Rh(EtCp)(cod) adsorbed on Rh(100), cod: 1,5-cyclooctadiene | rev-vdW-DF2 (remark: this method missed its lab check; an adsorbed state has a lower form, perhaps behind a barrier) | chemisorption or physisorption energy (negative if bound): -1.96 eV | formation energy w.r.t. Rh(s) + CH<sub>4</sub>(g) + H<sub>2</sub>(g): 13.04 eV
hydroxylated hexagonal La2O3(0001), with 10.0 OH per nm², C atom (in C4H13N2OZr; bonded to 3 H and N; one of 4 alike) of the adsorbed product of the step O-Zr(NMe2)3* + H2O → O-Zr(NMe2)2(OH)* + HNMe2 (earlier: Zr(NMe2)4 binds at O-H and loses NMe2 as HNMe2), coverage 0.83 per nm² | PBEsol ΔSCF on r²SCAN+rVV10 geometries (remark: not checked against measurements; one of several forms of this termination; the surface is metastable, as it has a lower form; the product may have lower forms; a little less sure, as it converged slowly) | C 1s XPS binding-energy shift referenced to the 8-atom mean for C bonded to 3 H and N in gaseous Zr[N(CH3)2]4: -1.74 eV
bare C54-phase TiSi<sub>2</sub>(001), surface Ti atom (bonded to H and 8 Si, and to Si of the adsorbate; level with the adsorbate-free surface's top heavy atom; one of 2 alike) beside reacted SiH3Cl (split into SiH3 (on Si and Ti) and Cl (on Ti)), at a coverage of 0.64/nm² | r²SCAN on r²SCAN+rVV10 geometries (remark: the thin slab distorts; the surface is metastable, as it has a lower form; other products may be lower) | ground-state QTAIM charge of Ti: 1.30 e | Bader charge on Ti in the core-hole state, including the charge of the hole: 0.89 e
zinc-blende CdTe [F-43m], Cd on Te's site, charge 0, atom: Cd with 4 Cd at 2.83 to 2.90 Å, part of the defect | HSE06 ΔSCF on r²SCAN geometries (remark: such values missed their lab check, which had only other elements) | Cd 3d core-level binding energy shift from the defect-free crystal: 0.21 eV
(CH<sub>3</sub>)<sub>3</sub>CNH<sub>2</sub>/Ru(0001) (methylcyclopentadienyl precoverage 1.9 nm⁻²), slab cell with a surface area of 1.59 nm² | RPBE//rev-vdW-DF2 (remark: the same calculation in rev-vdW-DF2 missed its lab check on clean surfaces; the clean surface's cell may differ in width) | change in adsorption energy relative to the clean surface (positive = weaker binding): 0.41 eV
amorphous oxide of In and Ga in the atomic ratio 1:2, In atom (bonded to 5 O at 2.05 to 2.31 Å), undefected host, quenched structure no. 8 | HSE06 on r²SCAN geometries (remark: such values missed their lab check, which had only other elements; a learned potential made the glass; the sign means little, as η is near 1) | C_Q(¹¹⁵In): 124 MHz
product complex of the gas-phase ligand exchange Ni(tmeda)Cl2 + Al(CH3)3 → Ni(tmeda)(CH3)Cl + Al(CH3)2Cl, triplet; tmeda: tetramethylethylenediamine | ωB97M-V//ωB97X-D3(BJ) (ωB97X-V for some structures) (remark: not checked against measurements) | ΔH_298 with respect to the isolated reactants: -102.8 kJ/mol
bare cubic TaN(100), recoil ejection of Ta from the surface, single recoil event of 9.477 eV, Ta knocked outward at 0° to the surface normal, starting 0.35 Å below the highest atom, 5 Ta-N bonds to the substrate, 0.77 nm² supercell at 0 K | r²SCAN molecular dynamics | surface-normal KE of Ta (t = 16.41 fs): 8.37 eV | surface-normal KE of Ta (t = 36.06 fs): 6.82 eV | surface-normal KE of Ta (t = 55.71 fs): 4.96 eV | surface-normal KE of Ta (t = 78.17 fs): 2.99 eV | surface-normal KE of Ta (t = 109.04 fs): 1.84 eV | surface-normal KE of Ta (t = 151.15 fs): 1.04 eV
ZrCl<sub>4</sub> adsorbed at the bare (110) facet of GaP, adsorbed without dissociation, 0.80/nm² | RPBE-D3//r²SCAN+rVV10 (remark: the same calculation in r2SCAN+rVV10 missed its lab check) | E<sub>slab</sub>+ads − E<sub>slab</sub> − E<sub>ads</sub>,free: -1.12 eV
cubic CoSi<sub>2</sub> [Fm-3m, no. 225], (111) cleavage through a layer of interstitial H, CaF2-type structure, H areal density 2.05 nm⁻² or 1 per 4 in-plane primitive cells, neutral supercell, cut between layers spaced 1.53 Å, Si outermost on both faces | PBEsol on rescaled r²SCAN geometries (remark: not checked against measurements) | change in relaxed work of separation per H atom (bulk-to-surface segregation energy, negative if embrittling): -1.20 eV | relative change in relaxed cleavage energy compared with the pristine crystal: -11.5 % | relaxed work of separation W<sub>sep</sub> (both surfaces combined): 3.03 J m-2
bare (010)-oriented β-Ga<sub>2</sub>O<sub>3</sub> surface, Cl atom (bonded to 2 Ga of the surface) of reacted BCl3 (split into BCl2 (on Ga and O) and Cl (on Ga)), at a coverage of 0.73/nm² | PBEsol ΔSCF on r²SCAN+rVV10 geometries (remark: its lab check passed, but had no case like this; the surface is metastable, as it has a lower form; other products may be lower) | E<sub>B</sub>(Cl 2p3/2) (adsorbate-free surface E<sub>vac</sub> = 0, calibrated to one experimental line): 205.19 eV
(0001)-oriented β-Si<sub>3</sub>N<sub>4</sub> with surface concentrations of 6.0 × 10¹⁴ NH<sub>2</sub>/cm² and 6.0 × 10¹⁴ NH/cm², Sn atom (in a molecule with no bond to the surface; bonded to 4 N) of intact adsorbed Sn(NMe2)4, at a coverage of 0.67/nm² | r²SCAN ΔSCF on r²SCAN+rVV10 geometries (remark: its lab check passed, but had no case like this; its calibration, in a metal, may not carry over) | E<sub>B</sub>(Sn 3d5/2) (adsorbate-free surface E<sub>vac</sub> = 0, calibrated to one experimental line): 491.09 eV
transition state for the gas-phase ligand-exchange reaction W(CH<sub>3</sub>)<sub>3</sub>Br<sub>2</sub> + Al(CH<sub>3</sub>)<sub>3</sub> → W(CH<sub>3</sub>)<sub>4</sub>Br + Al(CH<sub>3</sub>)<sub>2</sub>Br, doublet manifold, reaction step 1 of 2 | ωB97X-D3(BJ) | aluminum–bromine distance for the bond that the reaction forms: 2.65 angstrom | Mayer bond order of the Al–Br bond formed in the reaction: 0.33
4H-SiC [P63mc], vanadium (V, which isn't a vacancy) on Si's site next to interstitial C, in its lowest form at each charge | r2SCAN (remark: not checked against measurements) | trap level E<sub>t</sub> − E<sub>v</sub> (0/-1): 1.68 eV | d(E<sub>T</sub> − E<sub>V</sub>)/dp, 0/-1 level: 0 meV/GPa | ∂(E<sub>CBM</sub> − ε(0/-1))/∂P: 2 meV/GPa
monoclinic HfO2 [P21/c], Nb on Hf's site next to interstitial H, net spin 0 μB at charge 0 and 1 μB at charge -1 | HISS (remark: such values missed their lab check) | relaxation energy in charge state 0, from the equilibrium geometry of charge state -1: 0.99 eV | Huang–Rhys factor S for relaxation in charge state 0 from the geometry of charge state -1: 18 | effective phonon energy at charge 0, 0/-1 configuration coordinate: 47 meV | relaxation energy in charge state -1, from the equilibrium geometry of charge state 0: 0.99 eV | Huang–Rhys factor S for relaxation in charge state -1 from the geometry of charge state 0: 19 | effective phonon energy at charge -1, 0/-1 configuration coordinate: 46 meV
gaseous Mn(CO)3, name: tricarbonylmanganese | binary-encounter-Bethe (BEB) theory on G0W0 levels//ωB97X-D3(BJ) (remark: not checked against measurements) | total ionization cross section at an incident electron energy of 50 eV: 12.2 Å² | total ionization cross section at an incident electron energy of 70 eV: 13.5 Å² | total ionization cross section at an incident electron energy of 100 eV: 13.8 Å² | total ionization cross section at an incident electron energy of 200 eV: 12.0 Å² | total ionization cross section at an incident electron energy of 500 eV: 7.68 Å² | total ionization cross section at an incident electron energy of 1000 eV: 4.82 Å²
the reaction Zr(MeCp)* → Zr(cyclo[C(CH2)CHCHCHCH])* + H* on Al-terminated D023-ZrAl3(110) | harmonic transition-state theory on optB88-vdW//rev-vdW-DF2 (remark: the same calculation in rev-vdW-DF2 missed its lab check on barriers; the barrier may be too low, as DFT didn't follow the whole path) | log10 k<sub>fwd</sub> (s⁻¹) at 200 °C: 3.0 | log10 k<sub>fwd</sub> (s⁻¹) at 300 °C: 4.6 | log10 k<sub>fwd</sub> (s⁻¹) at 400 °C: 5.8 | log10 of the reverse reaction rate per site in s⁻¹ at unit coverages and 300 °C: 7.0
bare anatase TiO2(101), Si atom (in ClH2Si; bonded to 2 H and Cl, and to O of the surface) of reacted SiH2Cl2 (split into ClH2Si (on O and Ti) and Cl (on Ti)), coverage 0.86 per nm² | HSE06 ΔSCF on r²SCAN+rVV10 geometries (remark: not checked against measurements; other products may be lower) | binding-energy shift ΔE<sub>B</sub> of the Si 2p3/2 level from that of Si bound to 2 H and 2 Cl in gaseous SiH<sub>2</sub>Cl<sub>2</sub>: -1.53 eV
the reaction SiH3CH3* → CH3* + SiH3* on Ni/Si-terminated NiSi(111) precovered with 1.9 dmap per nm², 1.54 nm² cell, dmap: 1-dimethylamino-2-propoxide | rev-vdW-DF2 (remark: not checked against measurements; an adsorbed state may be short-lived; the layer has a lower arrangement that the search missed) | energy change of the surface reaction, each species adsorbed on its own: -1.18 eV
MgAl<sub>2</sub>O<sub>4</sub> spinel [Fd-3m, no. 227], palladium interstitial (Pd<sub>i</sub>) | r²SCAN with HSE06 band edges (remark: a lower state may be missing) | ZPL (h⁺ capture at q = 0): 4.03 eV | relaxation energy E<sub>rel</sub> (hole capture, initial charge 0): 1.38 eV | avg. phonon energy (h⁺ capture at q = 0): 65 meV | classical hole capture barrier (q = 0): 1.27 eV | 300 K emission peak width (FWHM) for capture of a VBM hole by the 0 charge state: 0.76 eV
orthorhombic IrSi [Pnma, no. 62], iridium monovacancy (V<sub>Ir</sub>) | PBEsol + transition-state theory with r²SCAN vibrations (remark: the same calculation in r2SCAN missed its lab check on diffusion in compounds; the perfect crystal would probably distort at 0 K; a lower path may exist; the crystal distorts easily, so it may depend on the cell) | log10 of the defect diffusion coefficient along the a axis in cm²/s at 300 °C: -26.1
gas-phase ion-pair formation e⁻ + WCl5(OtBu) → WCl5⁻ + OtBu⁺ (rearranged) + e⁻ | B2GP-PLYP-D3(BJ)//ωB97X-D3(BJ) (remark: not checked against measurements) | E<sub>th</sub> (thermochemical, 0 K): 5.93 eV
borophosphosilicate glass with three B and two P to 14 Si (modelled as Si28B6P4O75), reaction P-O + H2S → P-SH + H-O of one molecule with one P-O bond, at one 1.59 Å bond picked as typical, with the attacked P bonded to 4 O, and the leaving O to 1 P and 1 Si at an angle of 129° to the bond | r²SCAN+rVV10 (remark: this method missed its lab check on reaction energies; the glass is a bond-switching model) | reaction energy relative to the gas-phase molecule and the pristine glass (negative = exothermic): 0.59 eV
Sn-O cleavage reaction in the wet etch of Sn silicate by aqueous HF<sub>2</sub>⁻ (model cluster SnF<sub>3</sub>-OSi(OH)<sub>3</sub>), 3 added explicit waters, c(etchant) = 1 mol/L, via initial addition of the new group to the metal | ωB97M-V/SMD//B3LYP-D4 (remark: this method missed its lab check; the metal has fewer neighbors than in many solids, so may react far more easily than its film; the metal may hold too few waters; ωB97M-V's barriers on metals are below measured ones; forms with a further bridge, which can be much lower, were left out) | overall free-energy barrier ΔG‡ (25 °C, largest climb from the reactants or any earlier minimum): 52.1 kJ/mol | decadic logarithm of the Eyring–Polanyi rate per bond in s⁻¹ at 25 °C with etchant at 1 mol dm⁻³: 3.7
amorphous InGaZnO_x (In/Ga/Zn molar ratio 2/1/3), O atom (neighbours Ga at 1.84 Å (which has 4 O), In at 2.13 Å (5 O), In at 2.15 Å (5 O); 2.36 Å from the defect) at an O vacancy (charge 0; the missing O was bonded to 1 In, 1 Ga and 2 Zn; nearest metals Zn at 1.6 Å, Zn at 1.6 Å, In at 2.0 Å, Ga at 2.3 Å and Zn at 3.3 Å) | r2SCAN (remark: not checked against measurements; a learned potential made the glass; with the core hole its sign may differ) | initial-state O 1s core-level binding energy shift relative to the O average in the defect-free film: 0.16 eV | defect-induced initial-state shift in the O 1s binding energy of the same atom: 0.69 eV
Sc-substituted polar orthorhombic ZrO<sub>2</sub> with Sc on 12.5% of cation sites and 3.12% of the O sites vacant to compensate it, ε<sub>xx</sub> = ε<sub>yy</sub> = -2% referred to the polar phase's (001) plane, this phase's own lowest-energy orientation, one SQS realization, Zr<sub>28</sub>Sc<sub>4</sub>O<sub>62</sub> | r²SCAN+rVV10 (remark: not checked against measurements; the polar phase is strongly distorted) | total energy relative to the ferroelectric orthorhombic (Pca2_1) film: -24.3 meV per formula unit
reaction of BCl<sub>3</sub> with CH<sub>3</sub>SH to form BCl<sub>2</sub>SCH<sub>3</sub> and HCl in the gas phase | r²SCAN-D4//ωB97X-D3(BJ) (remark: the same calculation in ωB97M-V missed its lab check on activation energies) | enthalpy of activation at 298 K (singlet pathway, from separated reactants): 43.0 kJ/mol
Si dangling bond with two Ge back bonds and one O back bond near the interface between a HfO<sub>2</sub>/SiO<sub>2</sub> stack and Si<sub>0.75</sub>Ge<sub>0.25</sub>(001) strained to the Si lattice constant, 0.4 Å into the Si0.75Ge0.25 from interface 4, the lower (001) face of Si0.75Ge0.25 against SiO2, total charge 0, reaction: Si-H + H2S → Si-SH + H2 | HISS (remark: one path at one site in one model; the products have a lower arrangement; not checked against measurements) | reaction energy, ΔE: 0.57 eV
V_Si near the interface of Al<sub>2</sub>O<sub>3</sub> on the 4H polytype of SiC, (0001) face, within the 4H-SiC layer, 1.4 Å from its C-polar (000-1) face adjoining Al<sub>2</sub>O<sub>3</sub> at interface 2, site bonded to 4 C | TASK (remark: one site in one model; the defect moves or rebonds away from this site; includes a wider rearrangement of the stack; not converged with the cell's size; the same calculation in HSE06 missed its lab check) | +2/0 CTL referenced to the 4H-SiC VBM: 2.40 eV
hexagonal NbN [P-6m2, no. 187], interstitial fluorine (F<sub>i</sub>) diffusion, slowest diffusion direction, parallel to the (001) plane | PBEsol + harmonic transition-state theory on rescaled r²SCAN geometries and vibrations (remark: not checked against measurements) | common logarithm of the diffusion constant in m² s⁻¹ at 100 °C: -59.0 | common logarithm of the diffusion constant in m² s⁻¹ at 400 °C: -35.2 | common logarithm of the diffusion constant in m² s⁻¹ at 800 °C: -24.2 | Arrhenius activation energy E<sub>a</sub> of diffusion at 400 °C: 3.95 eV | log₁₀ of the diffusivity prefactor in m²/s at 400 °C: -5.7
amorphous SiO2 with 4.1 OH per nm², band of the Si-O stretch of OH bonded to Si (mixed with the bend of OH bonded to Si; motion of the slab's own bonds; the highest in wavenumber of 3 such; one mode per cell) at the reacting site after the step (O)2Hf(NEtMe)2* + H2O → (O)2Hf(NEtMe)(OH)* + HNEtMe (earlier: Hf(NEtMe)4 binds at O-H and loses NEtMe as HNEtMe, then the grafted group loses NEtMe as HNEtMe to another O-H), 1.5 nm² cell | r²SCAN+rVV10 (remark: such values missed their lab check in r2SCAN+rVV10; one small patch, and a learned potential made the glass; the product may have lower forms) | harmonic frequency: 1052 cm^-1
ionizing electron–Si(NCO)<sub>4</sub> collision producing Si(NCO)<sub>3</sub> + NCO⁺ + 2e in the gas phase | CCSD(T)//ωB97X-D3(BJ) (remark: not checked against measurements) | E<sub>th</sub> (thermochemical, 0 K): 17.06 eV